DFT results

* hydrogenated amorphous silicon (a-Si:H) containing 10% hydrogen (H12Si108 supercell), reaction Si-H + HBr → Si-Br + H2 of one molecule with one Si-H bond, at one 1.5 Å bond picked for a low product, with the attacked Si bonded to 1 H and 3 Si, and the leaving H to 1 Si: rev-vdW-DF2 on r²SCAN+rVV10 geometries (remark: not checked against measurements; a learned potential made the glass; some cells of the glass have a lower form) energy of the molecule beside the bond before it reacts (relative to the free gas and the empty glass) 0.22 eV